Computed values

BaSe3 in Cmcm was studied in r2SCAN+D4, where its formation energy equals -1.17 eV/atom.
Within GGA-PBEsol, ordered Cd0.5Hg0.5Se0.5Te0.5 in Cm is found to have a formation energy of -0.30 eV/atom.